formula & symmetry & system & theory & remark & result \\
\hline
CO + F⁺ + 2e⁻ channel in the electron ionization of gas-phase FCO & - & - & r2SCAN-D4//ωB97X-D3(BJ) & not checked against measurements & thermochemical threshold energy at 0 K 19.47 eV \\
the reaction NH3* + F* → NH2* + HF* on Si-terminated tetragonal MoSi2(112) & - & - & harmonic transition-state theory on RPBE//rev-vdW-DF2 & a lower minimum than the products' lies just after the saddle & log10 of the backward rate constant in s⁻¹ (300 °C, per site at unit coverages) 11.7 \\
bare Mo(110) & - & MoO2Cl2 adsorbed on a full inhibitor layer of pyrrole (bound by pyrrole → C4H4N* + ½ H2; 4.6 per nm²), less one molecule per cell,, 1.54 nm² cell, gas at 10 Pa & transition-state theory on rev-vdW-DF2//r2SCAN+rVV10 & not checked against measurements; the inhibitors move aside, over an unknown barrier; with estimated vibrations & log10 of the equilibrium fractional coverage by the intact molecule, ignoring reactions (400 °C) 0.0 \\
Au_4 cluster adsorbed on Rh(111) & - & unreacted with the surface & RPBE & the same calculation in r2SCAN+rVV10 missed its lab check; a larger cell may hold a lower, longer shape & energy of the heaped or upright form less the flat-lying form 0.31 eV \\
hydroxylated α-cristobalite SiO$_{2}$(101) (single silanols, 4.9 OH/nm²) & - & O atom (in C13H17HfO4; bonded to C and O; one of 2 alike) of the adsorbed product of the step O-Hf(MeCp)2(OMe)* + O3 → O-Hf(MeCp)(OMe)(MeCpO3)* (earlier: Hf(MeCp)2Me(OMe) binds at O-H and loses Me as CH4), surface concentration Γ = 0.61 nm⁻² & HSE06 ΔSCF on r2SCAN+rVV10 geometries & its lab check passed, but had no case like this; the product may have lower forms; less sure, as electrons probably drifted into a level that the hole pulls down & core-level O 1s binding energy (from the vacuum level of the adsorbate-free surface, calibrated to one measured line) 539.14 eV; core-level O 1s binding-energy shift (relative to the substrate's own line) 1.19 eV \\
InGaZnO$_{4}$ (amorphous, quench rate = 3 K/ps) & - & O atom (bonded to 2 In and 2 Zn; 3.95 Å from the defect) at interstitial H (charge +1; as a hydroxyl; nearest metals In at 2.3 Å, Zn at 2.4 Å, Zn at 2.4 Å, Ga at 2.7 Å and In at 2.8 Å) & r2SCAN & such values missed their lab check; a learned potential made the glass; includes a lasting rearrangement of the glass & quadrupole coupling C_Q of ¹⁷O -2.17 MHz; field-gradient asymmetry η 0.69 \\
bcc W(110)/W(110) interface with 15.8 × 10¹⁴ O atoms/cm² between the two sides & - & lower layer first, close-packed rows parallel & PBEsol & the same calculation in r2SCAN missed its lab check; an idealized interface & work of separation (at the weakest cut) 1.19 J/m² \\
Ru(0001) with a quarter monolayer of atomic oxygen adsorbed at hcp hollows in a (2×2) arrangement & - & C atom (bonded to 3 H and Si; one of 3 alike) of intact adsorbed SiMe3Cl, surface concentration Γ = 0.99 nm⁻² & RPBE ΔSCF on r2SCAN+rVV10 geometries & not checked against measurements; at best metastable, as a reacted form is lower; the hole is probably overscreened in this small cell & core-level C 1s binding-energy shift (relative to C bonded to 3 H and Si in gaseous SiMe3Cl, after adding the adsorbate-free surface's work function) -0.60 eV \\
OH-terminated amorphous Al$_{2}$O$_{3}$ (7.2 OH nm⁻²) & - & C atom (bonded to 2 N, and to Al of the surface) of intact adsorbed 1,3-dimethylimidazol-2-ylidene, surface concentration Γ = 0.90 nm⁻² & PBEsol ΔSCF on r2SCAN+rVV10 geometries & one small patch, and a learned potential made the glass; the surface is metastable, as it has a lower form & core-level C 1s binding energy (from the vacuum level of the adsorbate-free surface, calibrated to one measured line) 291.36 eV \\
gas-phase dissociation Fe(C4H6)(CO)2⁺ → Fe(CO)2 + 1,3-C4H6⁺ & - & ligand: butadiene & ωB97M-V//ωB97X-D3(BJ) & not checked against measurements; a ground state's spin is unsure & dissociation energy at 0 K 3.99 eV \\
a-InGaZnO (In:Ga:Zn = 1:2:1) & - & In atom (bonded to 5 O; 3.48 Å from the defect) at an O vacancy (charge 0; the missing O was bonded to 1 In, 2 Ga and 1 Zn; nearest metals Ga at 1.6 Å, In at 1.6 Å, Zn at 1.9 Å, Ga at 3.2 Å and Ga at 3.2 Å) & r2SCAN & not checked against measurements; a learned potential made the glass; includes a lasting rearrangement of the glass; with the core hole its sign may differ & initial-state In 1s binding-energy shift (relative to its element's mean in the defect-free film) 0.07 eV; initial-state In 1s binding-energy shift (relative to the same atom without the defect) 0.12 eV \\
bare W(110) versus amorphous Si3N4 with 4.3 NH2 and 4.3 NH per nm² & - & initial uptake of SiH2I2 after the inhibitor (dimethylamino)trimethylsilane (100 Pa; a full layer wherever it stays), precursor at 10 Pa & transition-state theory on optB88-vdW//r2SCAN+rVV10 (no better than guessing on published processes) & r2SCAN+rVV10 missed its lab check on sticking probabilities; first steps on ideal surfaces, not a film's selectivity; one patch of a glass that a learned potential made; the limits are for a further step that takes 1 s or no time; the slab has a lower form; this approach missed its lab check on selectivity; uptake on W(110) is rough & lower limit of log10 of the uptake rate on W(110) over that on Si3N4 (250 °C) -7.2; lower limit of log10 of the uptake rate on W(110) over that on Si3N4 (400 °C) -5.4; upper limit of log10 of the uptake rate on W(110) over that on Si3N4 (250 °C) -6.1; upper limit of log10 of the uptake rate on W(110) over that on Si3N4 (400 °C) -4.4 \\
wurtzite ZnO & P63mc & Sb on Zn's site, charge +1, no free-carrier scattering, 1e20 defects/cm³, 300 K, relaxation-time approximation & r2SCAN + T-matrix and Boltzmann transport & this method missed its lab check on dopants that give free carriers; the defect's scattering is probably a little low & phonon frequency (below which 50% of the heat is carried) 2.9 THz; phonon mean free path (below which 50% of the heat is carried) 25 nm \\
HfO$_{2}$:Al,V (3.12 and 3.12 cat%, respectively) in the monoclinic P21/c phase & - & zero stress, one Hf$_{30}$AlVO$_{64}$ special quasirandom structure (SQS) & HSE06 & not checked against measurements & calculated band gap (counting any defect levels) 3.3 eV \\
second reaction intermediate (IM2) in the aqueous-phase Si–Ge scission of the SiGe model cluster Si(GeH$_{3}$)$_{3}$-GeH$_{3}$ by HF & - & 3 further explicit waters, etchant at 1 mol/L, associative path; at this point: with the bond broken and a new group on the center & ωB97M-V/SMD//B3LYP-D4 & - & Si-Ge Wiberg bond order (bond to the leaving group) 0.05; intrinsic atomic orbital charge on the central Si 0.62 e; intrinsic atomic orbital charge on the leaving Ge -0.25 e; Si-F Wiberg bond order (new bond) 0.54 \\
LaNi$_{2}$Si & #166 & - & PBEsol + Boltzmann transport & the same calculation in r2SCAN missed its lab check & phonon-limited resistivity at 373 K (along a) 18.1 μΩ cm; phonon-limited resistivity at 373 K (along c) 59.6 μΩ cm; phonon-limited resistivity at 373 K (averaged over directions) 23.6 μΩ cm \\
formation of SiF(OH)(CH$_{3}$)(SiH$_{3}$) and H$_{2}$ from SiH(OH)(CH$_{3}$)(SiH$_{3}$) and HF in aqueous solution & - & 1 mol dm⁻³ in pure water, undissociated forms, no explicit solvent & LC-ωPBE-D3(BJ)/SMD//B3LYP-D4 & checked against only a few measurements; the continuum hydrates HF too weakly & Gibbs energy of reaction at 25 °C -116.5 kJ/mol \\
gaseous Sn(NEtMe) & - & name: (ethylmethylamido)tin & CCSD(T)//ωB97X-D3(BJ) & not checked against measurements & vertical ionization energy 6.28 eV; adiabatic ionization energy 6.12 eV; vertical electron affinity 0.49 eV; adiabatic electron affinity 0.68 eV; anion vertical detachment energy 0.94 eV \\
Be-doped wurtzite AlN with 18.8% cation substitution and compensating N vacancies on 6.25% of N sites & - & zero stress, one Al$_{39}$Be$_{9}$N$_{45}$ special quasirandom structure (SQS) & LDA & - & longitudinal sound speed along c at open circuit 10.53 km/s \\
Ru2Si & Pnma & stoichiometric crystal & PBEsol + transition-state theory with r2SCAN vibrations & the same calculation in r2SCAN missed its lab check on diffusion in compounds; a lower path may exist & Arrhenius activation energy at 300 °C of the net-transport (not tracer) diffusivity of Si (along b) 3.96 eV; log10 of the net-transport (not tracer) diffusivity of Si in cm²/s at 100 °C (along b) -53.6; log10 of the net-transport (not tracer) diffusivity of Si in cm²/s at 300 °C (along b) -35.0; log10 of the net-transport (not tracer) diffusivity of Si in cm²/s at 400 °C (along b) -29.8 \\
RhCl adsorbed on Si-terminated MnP-type RhSi(011) (axes b < a < c) & - & - & optB88-vdW//rev-vdW-DF2 & the same calculation in rev-vdW-DF2 missed its lab check; some starts fell apart, so it may be short-lived & formation energy (against Rh(s), HCl(g) and H2(g)) -0.81 eV \\
wurtzite GaN & - & arsenic-for-gallium substitution, spin magnetic moments of 1 and 0 μB in charge states +1 and 0, respectively & HSE06 & one charge is never the lowest (negative U); one vibration describes it poorly; such values missed their lab check & Huang Rhys factor (charge +1, from the geometry of charge 0) 43; effective phonon energy (charge +1, along the +1/0 configuration coordinate) 29 meV; Huang Rhys factor (charge 0, from the geometry of charge +1) 26; effective phonon energy (charge 0, along the +1/0 configuration coordinate) 35 meV; emission width at 0 K (hole capture at charge 0) 0.47 eV \\
freestanding ZrO$_{2}$ membrane with (101) faces and 8 cation layers, derived from the polar oIII polymorph (Pca2_1) & - & polar c axis, F⁻ adsorption on the positive face and F-for-O substitution on the negative face, 2 of each per 37 Å² surface cell & r2SCAN on r2SCAN+rVV10 geometries & not checked against measurements; includes the effect of the field from its faces' net charge & excess energy per surface area (mean of both faces, relative to the crystal and free HF and H2O at 0 K) 0.552 J/m²; energy relative to the bulk monoclinic (P21/c) phase and free HF and H2O at 0 K 209.8 meV per cation; energy change from the bare film (per pair of charges put on the faces, taking up HF and giving off H2O, negative if favorable) -3.122 eV \\
fifth transition state in the aqueous cleavage of the Si-N bond of Si(NH2)2F-NHSiH3 (a cluster model of silicon nitride) by water (helped by H3PO4) & - & 3 further explicit waters, etchant at 1 mol/L, associative path; at this point: Si-O breaks & ωB97M-V/SMD//B3LYP-D4 & - & Si-N Wiberg bond order (bond to the leaving group) 0.72; intrinsic atomic orbital charge on the central Si 1.83 e; intrinsic atomic orbital charge on the leaving N -1.19 e \\
Ir(111) surface with a 1/4 ML (2×2) oxygen overlayer in fcc hollow sites & - & C atom (in C5MoO5; bonded to O, and to 3 Ir of the surface) of reacted Mo(CO)6 (split into C5MoO5 (on Ir and O) and CO (on Ir)), surface concentration Γ = 0.98 nm⁻² & r2SCAN ΔSCF on r2SCAN+rVV10 geometries & its lab check passed, but had no case like this; other products may be lower & core-level C 1s binding energy (from the Fermi level, calibrated to one measured line) 285.55 eV \\
Al$_{3}$Sc(111) / TaN(0001) (WC type, N-terminated) coincidence interface containing interstitial B & - & most energetically favourable site, 1 impurity atom per 0.87 nm², cell matching 1:4, misorientation 0°, strain on TaN -1.6%/-1.6% & r2SCAN & an idealized interface, with no sites tried inside the TaN & shortest B-Al distance from the solute 2.04 Å; shortest B-Sc distance from the solute 2.63 Å; Voronoi volume of the B solute 11.7 Å³ \\
3C-SiC & F-43m & interstitial As, charge +5 & HSE06 & - & distance from As to C (the nearest C) 1.90 Å; stretching force constant between As and C (the nearest C) 13.0 eV/Å²; distance from As to C (the 2nd to 4th nearest C) 1.92 Å; stretching force constant between As and C (the 2nd to 4th nearest C) 12.1 eV/Å² \\
scission of surface-bound CNC(CH₂)NC into surface-bound CH₂CNC and CN on the Co/Si termination of CoSi(100) & - & - & rev-vdW-DF2 & not checked against measurements & reaction energy (each species adsorbed separately) -0.13 eV \\
bare (111) face of Pt & - & one impact of a neutral 4 eV Xe atom, projectile launched 45° from the normal, aimed to miss one top-layer platinum atom by 1.08 Å and another by 1.87 Å, 0 K substrate, depths taken from the highest host atom, negative above it & r2SCAN molecular dynamics & one trajectory, not a mean & kinetic energy of the projectile (at 161.1 fs) 1.93 eV; kinetic energy of the projectile (at 173.1 fs) 1.87 eV; kinetic energy of the projectile (at 245.1 fs) 2.55 eV; kinetic energy of the projectile (at 281.1 fs) 2.61 eV; kinetic energy of the projectile (at 317.1 fs) 2.60 eV; kinetic energy of the projectile (at 389.1 fs) 2.53 eV \\
In-Ga-O in the amorphous phase (In:Ga at. ratio 1:1) & - & O atom (neighbours Ga at 1.84 Å (which has 4 O), Ga at 1.88 Å (4 O), In at 2.08 Å (5 O); 3.06 Å from the defect) at interstitial H (charge -1; as H on metal; nearest metals In at 1.7 Å, In at 2.0 Å, Ga at 3.2 Å, Ga at 3.5 Å and In at 3.5 Å) & LAK ΔSCF on r2SCAN geometries & not checked against measurements; a learned potential made the glass; usually not the lowest form at this charge; includes a lasting rearrangement of the glass; without the cell's charged background, about 0.2 eV higher per unit of positive charge & core-level O 1s binding-energy shift (relative to its element's mean in the defect-free film) 0.59 eV \\
the gas-phase reaction MoO2Cl2(thf) → MoO2Cl2 + THF & - & thf: tetrahydrofuran & a collision-limit estimate on ωB97M-V//PBE0-D3(BJ) & not checked against measurements & log10 of an upper bound on the high-pressure rate constant in s⁻¹ (200 °C) 12.5 \\
amorphous SiOCN (hydrogen content 11 at.%, cell composition Si$_{40}$O$_{40}$N$_{18}$C$_{10}$H$_{14}$) & - & reaction Si-N + HF → Si-F + H-N of one molecule with one Si-N bond, one reaction site chosen for its low-lying saddle point, scissile bond 1.73 Å, target Si with a first shell of 3 O and 1 N, leaving N with 1 H and 2 Si at 116° and 116° to the scissile bond & transition-state theory on r2SCAN+rVV10 & not checked against measurements; the glass is a bond-switching model; the highest of 2 saddles; no tunnelling or back reaction & log10 of the prefactor in s⁻¹ (including the zero-point term, 25 °C) 11.7; log10 of the rate constant in s⁻¹ (once the molecule is beside the bond, 400 °C) 7.2; log10 of the rate per bond in s⁻¹ (in equilibrium with the gas at 1 bar, 400 °C) 5.6; log10 of the prefactor in s⁻¹ (including the zero-point term, 400 °C) 12.3; log10 of the rate constant in s⁻¹ (once the molecule is beside the bond, 900 °C) 9.5; log10 of the rate per bond in s⁻¹ (in equilibrium with the gas at 1 bar, 900 °C) 5.4 \\